Q: What does r²SCAN give for AgSbSe2 [R-3m]?
A: The magnetization M is 0.0 μB per atom.

Q: What does r2SCAN+rVV10 give for tetragonal Ga2OY4 [I4/mmm]?
A: The magnetization M is 0.0 μB per atom.

Q: What does r²SCAN give for cubic Al4LaSr [F-43m]?
A: The magnetization M is 0.0 μB per atom.

Task: estimate the r²SCAN result for α-AlF3 [R-3c].
Answer: magnetization M 0.0 μB per atom